{"formula": "monoclinic Se4SnTi", "sg": "No. 11", "case": "In atom occupying a Sn lattice site (InSn), doped with 25% indium", "xc": "PBE+D3(BJ)", "cell length a [Å]": 8.606, "length of lattice vector b [Å]": 3.679, "lattice parameter c [Å]": 8.835, "mean dopant-site bond length (CN = 6) [Å]": 2.744, "relative change in volume per atom [%]": -1.167}